Computed values

Crystal & Case & Functional & Result \\
\hline
non-polar orthorhombic HfO2 (space group Pbcn) doped with 6.25 cat.% B and charge-balanced by oxygen vacancies on 1.56% of oxygen sites & stress-free, one quasi-random Hf30B2O63 cell & r2SCAN+rVV10 & average Bader charge of B 2.43 e; average Bader charge of Hf 2.73 e; average Bader charge of O -1.38 e \\
vacancy-compensated B-doped ZrO2 in the antipolar Pbca structure, 12.5% B on cation sites, 3.12% V_O on O sites & stress-free, one quasi-random Zr28B4O62 cell & r2SCAN+rVV10 & average Bader charge of B 2.42 e; average Bader charge of Zr 2.69 e; average Bader charge of O -1.37 e \\
vacancy-compensated B-doped Hf0.5Zr0.5O2 in the antipolar Pbca structure, 6.25% B on cation sites, 1.56% V_O on O sites & stress-free, one quasi-random Hf15Zr15B2O63 cell & r2SCAN+rVV10 & average Bader charge of B 2.42 e; average Bader charge of Hf 2.73 e; average Bader charge of Zr 2.69 e; average Bader charge of O -1.37 e \\